Simulation summary

crystal	symmetry	functional	result
Ba2Sr2Pd3	C2/m, no. 12	r2SCAN	resistivity times mean free path along worst axis 54.3 ×10⁻¹⁶ Ω m²; spin polarisation of current 5 %
Pd3AuB	C2/m, no. 12	r2SCAN	formation energy -0.2 eV per atom